Calculated properties

| formula | system | theory | remark | electron-impact total ionization cross section (TICS) at 10 eV [Å²] | electron-impact total ionization cross section (TICS) at 12 eV [Å²] | electron-impact total ionization cross section (TICS) at 15 eV [Å²] | electron-impact total ionization cross section (TICS) at 20 eV [Å²] | electron-impact total ionization cross section (TICS) at 30 eV [Å²] | electron-impact total ionization cross section (TICS) at 50 eV [Å²] |
|---|---|---|---|---|---|---|---|---|---|
| gaseous Mg(vinyl)2 | name: divinylmagnesium | binary-encounter-Bethe (BEB) theory on Hartree-Fock orbitals with an ωB97M-V threshold | not checked against measurements | 0.448 | 1.69 | 3.54 | 6.50 | 10.4 | 13.2 |
| gaseous TiOF | name: fluorooxotitanium | binary-encounter-Bethe (BEB) theory on Hartree-Fock orbitals with an ωB97M-V threshold | not checked against measurements; its ionization threshold is unsure; Hartree-Fock's electronic state may differ from DFT's | 0.0722 | 0.195 | 0.780 | 1.96 | 3.70 | 5.31 |
| gaseous TaO2 | name: tantalum dioxide | binary-encounter-Bethe (BEB) theory on Hartree-Fock orbitals with an ωB97M-V threshold | not checked against measurements; Hartree-Fock's electronic state may differ from DFT's | 0.162 | 0.411 | 1.17 | 2.84 | 4.95 | 6.68 |
| gaseous TiCl3(NH3) | name: amminetrichlorotitanium | binary-encounter-Bethe (BEB) theory on Hartree-Fock orbitals with an ωB97M-V threshold | not checked against measurements; its ionization threshold is unsure; Hartree-Fock's electronic state may differ from DFT's | 0.164 | 0.347 | 2.18 | 5.84 | 10.7 | 14.6 |
| gaseous SiMe3(OiPr) | name: isopropoxytrimethylsilane | binary-encounter-Bethe (BEB) theory on Hartree-Fock orbitals with an ωB97M-V threshold | not checked against measurements | 0.0523 | 0.351 | 1.64 | 6.30 | 13.3 | 19.4 |
| gaseous SnCl2(C2H4) | name: dichloro(ethylene)tin | binary-encounter-Bethe (BEB) theory on Hartree-Fock orbitals with an ωB97M-V threshold | not checked against measurements | 0.111 | 0.635 | 2.73 | 6.42 | 11.3 | 14.9 |
| gaseous SiH2(OH2) | name: aquadihydridosilicon | binary-encounter-Bethe (BEB) theory on Hartree-Fock orbitals with an ωB97M-V threshold | not checked against measurements | 0.699 | 1.43 | 2.57 | 4.08 | 6.03 | 7.19 |
| gaseous RhOI2 | name: diiodooxorhodium | binary-encounter-Bethe (BEB) theory on Hartree-Fock orbitals with an ωB97M-V threshold | not checked against measurements; Hartree-Fock's electronic state may differ from DFT's | 0.122 | 1.23 | 3.64 | 7.23 | 11.6 | 14.7 |
| gaseous VCl3(NHMe) | name: trichloro(methylamido)vanadium | binary-encounter-Bethe (BEB) theory on Hartree-Fock orbitals with an ωB97M-V threshold | not checked against measurements; its ionization threshold is unsure; Hartree-Fock's electronic state may differ from DFT's | 0.0664 | 0.279 | 2.17 | 5.96 | 11.3 | 15.7 |
| gaseous MoF3(NH2) | name: amidotrifluoromolybdenum | binary-encounter-Bethe (BEB) theory on Hartree-Fock orbitals with an ωB97M-V threshold | not checked against measurements; Hartree-Fock's electronic state may differ from DFT's | 0.0674 | 0.185 | 0.514 | 1.60 | 4.37 | 7.23 |
| gaseous CHI | name: iodomethylene | binary-encounter-Bethe (BEB) theory on Hartree-Fock orbitals with an ωB97M-V threshold | not checked against measurements; a ground state's spin is unsure | 0.177 | 0.741 | 2.06 | 3.94 | 6.10 | 7.48 |
| gaseous MoCl2(CO) | name: carbonyldichloromolybdenum | binary-encounter-Bethe (BEB) theory on Hartree-Fock orbitals with an ωB97M-V threshold | not checked against measurements; Hartree-Fock's electronic state may differ from DFT's; a ground state's spin is unsure | 0.0971 | 0.368 | 2.02 | 4.99 | 9.11 | 12.5 |
| gaseous P(SiH3) | name: (silyl)phosphorus | binary-encounter-Bethe (BEB) theory on Hartree-Fock orbitals with an ωB97M-V threshold | not checked against measurements | 0.166 | 0.906 | 2.25 | 4.42 | 7.08 | 8.53 |
| gaseous CuO | name: copper monoxide | binary-encounter-Bethe (BEB) theory on Hartree-Fock orbitals with an ωB97M-V threshold | not checked against measurements; Hartree-Fock's electronic state may differ from DFT's | 0.0268 | 0.191 | 0.579 | 1.43 | 2.64 | 3.90 |
| gaseous RhI3 | name: rhodium triiodide | binary-encounter-Bethe (BEB) theory on Hartree-Fock orbitals with an ωB97M-V threshold | not checked against measurements; Hartree-Fock's electronic state may differ from DFT's; a ground state's spin is unsure | 0.358 | 2.24 | 5.75 | 10.7 | 16.2 | 19.7 |
| gaseous ZnI2 | name: zinc diiodide | binary-encounter-Bethe (BEB) theory on Hartree-Fock orbitals with an ωB97M-V threshold | not checked against measurements | 0.0989 | 1.47 | 4.15 | 7.50 | 11.0 | 12.9 |